{"compound": "polar orthorhombic (Pca21) ZrO2 with Ba on 6.25% of the cation sites and compensating vacancies on 3.12% of the O sites", "system": "(111) layer biaxially strained by +2%, one Zr30Ba2O62 quasirandom cell, no configurational averaging", "method": "LDA", "remark": "not checked against measurements; the polar phase is strongly distorted", "lattice parameter a [Å]": 5.235, "lattice constant b [Å]": 5.057, "c lattice parameter [Å]": 5.130}
{"compound": "vapor-phase elimination of atomic F from GaF3(C2H4) to give GaF2(C2H4)", "method": "B2GP-PLYP-D3(BJ)//ωB97X-D3(BJ)", "remark": "not checked against measurements", "bond dissociation energy (BDE) at 0 K [eV]": 5.28}
{"compound": "amorphous In-Ga oxide (In:Ga = 1:5)", "system": "O atom (bonded to 1 In and 2 Ga; to 2 In and 2 Ga without the defect; 2.45 Å from the defect) at an O vacancy (charge +2; the missing O was bonded to 1 In and 3 Ga; nearest metals In at 2.0 Å, Ga at 2.2 Å, Ga at 2.4 Å, Ga at 2.8 Å and Ga at 3.3 Å)", "method": "r²SCAN", "remark": "not checked against measurements; a learned potential made the glass; includes a lasting rearrangement of the glass; without the cell's charged background, about 0.2 eV higher per unit of positive charge; with the core hole its sign may differ", "initial-state O 1s core-level shift (CLS) from the mean O binding energy in the defect-free film [eV]": 0.75, "initial-state O 1s core-level binding energy shift relative to the same atom in the defect-free structure [eV]": 0.45}
{"compound": "bare monoclinic HfO2(-111)", "system": "In atom (bonded to 3 C, and to O of the surface) of intact adsorbed InMe3, coverage 0.76 per nm²", "method": "HSE06 ΔSCF on r2SCAN+rVV10 geometries", "remark": "its lab check passed, but had no case like this; its calibration, in a metal, may not carry over", "In 3d5/2 core ionization energy (relative to the vacuum level of the surface with no adsorbate, calibrated using one experimental peak) [eV]": 449.10}
{"compound": "gas-phase dissociative electron attachment e⁻ + Hf(OMe)3(SMe) → Hf(OMe)3 + SMe⁻", "method": "PBE0-D3(BJ)//ωB97X-D3(BJ)", "remark": "not checked against measurements", "minimum energy thermochemically required for the reaction at 0 K [eV]": 2.09}
{"compound": "reaction Ru(dmbd)(CO)3* → Ru(CH3C(CH)C(CH2)CH3)(CO)3* + H* on Ru(0001) precovered with 7.5 O per nm²", "system": "1.59 nm² cell, dmbd: 2,3-dimethylbutadiene", "method": "optB88-vdW//rev-vdW-DF2", "remark": "the same calculation in rev-vdW-DF2 missed its lab check on clean surfaces' barriers; it binds differently on the clean surface", "coverage-induced shift of the transition-state energy from its clean-surface value, both relative to the gas phase [eV]": 1.96}
{"compound": "low-density amorphous InGaZnO4 (4.75 g/cm³)", "system": "In atom (bonded to 5 O; 2.72 Å from the defect) at interstitial H (charge +1; as a hydroxyl; nearest metals In at 2.7 Å, In at 2.8 Å, Zn at 2.9 Å, In at 3.2 Å and In at 3.6 Å)", "method": "r²SCAN", "remark": "not checked against measurements; a learned potential made the glass; includes a lasting rearrangement of the glass; without the cell's charged background, about 0.2 eV higher per unit of positive charge; with the core hole its sign may differ", "initial-state In 1s core-level shift (CLS) from the mean In binding energy in the defect-free film [eV]": 0.17, "initial-state In 1s core-level binding energy shift relative to the same atom in the defect-free structure [eV]": 0.43}
{"compound": "MgO", "space_group": "Fm-3m", "system": "Ag on Mg's site, charge -1, no free-carrier scattering", "method": "HSE06 (partly with r2SCAN force constants) + T-matrix and Boltzmann transport", "remark": "the same calculation in r2SCAN missed its lab check on dopants that give free carriers; the defect's scattering is probably a little low", "defect density required to reduce the lattice thermal conductivity by 10% at 300 K [cm⁻³]": 2.4e+19, "defect density required to reduce the lattice thermal conductivity by 50% at 300 K [cm⁻³]": 3.8e+20}
{"compound": "Si(100)-(2×1) surface with one OH and one H per dimer and all OH groups aligned on one side of the row", "system": "reaction O-[C3H9Si]* + MoO2Cl2 → O-MoOCl2(O[C3H9Si])* at a full inhibitor layer of (dimethylamino)trimethylsilane (bound by SiMe3(NMe2) + H* → SiC3H9* + C2H7N; 3.4 per nm²), less one molecule per cell,, 1.18 nm² supercell", "method": "optB88-vdW//r2SCAN+rVV10", "remark": "not checked against measurements", "transition-state energy relative to the separated reactants [eV]": 0.61, "E_a from the adsorbed state [eV]": 1.50, "energy of the adsorbed products relative to the separated reactants [eV]": -0.75}
{"compound": "tetragonal polymorph of HfO2 (P42/nmc) with 3.12% of its cation sites taken by Lu and 3.12% by Ta", "system": "zero external stress, random alloy modelled by one Hf30LuTaO64 SQS", "method": "HSE06 on r2SCAN+rVV10 geometries", "remark": "not checked against measurements", "HOMO energy relative to the polar Pca2_1 phase, anion-aligned [eV]": -0.14, "conduction-band-minimum shift from the polar Pca21 phase's value, anion-aligned [eV]": 0.13}
{"compound": "otherwise hydrogen-covered GaN(0001) surface", "system": "reaction NH2* + H* → NH* + H2(g) (elimination from an adsorbed fragment; the group's H leaves with the other site's H) at two neighbouring top atoms (Ga-NH2 and Ga-H), 75% H coverage of the top-layer atoms, lateral cell area 1.05 nm²", "method": "rev-vdW-DF2//r2SCAN+rVV10", "remark": "not checked against measurements; the surface rearranged as it relaxed", "reaction barrier [eV]": 1.84, "ΔE‡_rev (adsorbed products) [eV]": 0.72}
{"compound": "Ni2Si", "space_group": "Pnma", "system": "antisite disorder, long-range order parameter 0.51, where 1 is ordered and 0 random, atoms at rest, averaged over directions", "method": "r2SCAN + Kubo-Greenwood on PBEsol geometries", "remark": "not checked against measurements; the lattice partly rebuilt itself on relaxing; a cell changed shape, which a film might not allow", "residual resistivity ρ_0 [uOhm cm]": 84.3}
{"compound": "free pair of neutral sodium and selenium atoms", "system": "lowest-energy electronic solution found, vs. two non-interacting atoms", "method": "scalar-relativistic LDA", "remark": "not checked against measurements", "interaction energy at a separation of 1.8 Å [eV]": 0.764, "interaction energy at a separation of 2 Å [eV]": -1.148, "interaction energy at a separation of 2.2 Å [eV]": -2.264}
{"compound": "the aqueous oxidation of the Ge-H bond of Ge(GeH3)F2-H (a cluster model of germanium) by HO2⁻", "system": "3 further explicit waters, etchant at 1 mol/L, an alternative to the lowest path found, multistep oxidation", "method": "ωB97M-V/SMD//B3LYP-D4", "remark": "this method missed its lab check; probably too high, as this functional overestimates saddles with a long O-O bond; ωB97M-V's barriers for Ge and SiGe are far above those from measured etch rates", "free energy of activation ΔG_act (25 °C, max. rise from reactants or any prior minimum) [kJ mol⁻¹]": 144.4}
{"compound": "polar orthorhombic (Pca21) Hf0.5Zr0.5O2 with Sc on 12.5% of the cation sites and compensating vacancies on 3.12% of the O sites", "system": "(111) film at +2% biaxial strain, one quasi-random Hf14Zr14Sc4O62 cell, single domain, axis 1 the long one and 3 along the polarization as counted from fluorite", "method": "r²SCAN", "remark": "not checked against measurements; the polar phase is strongly distorted; functionals disagree widely", "piezoelectric coefficient e33 [C/m2]": -1.24}
{"compound": "Re-doped Σ11 (113)[1-10] symmetric tilt grain boundary in bcc Mo", "system": "ground-state solute position, one solute per 0.99 nm² of boundary", "method": "r²SCAN", "r_min(Re–Mo) measured from the solute [Å]": 2.48, "q_Bader of the Re solute [e]": -0.90, "Voronoi polyhedral volume of the Re solute atom [Å3]": 14.8}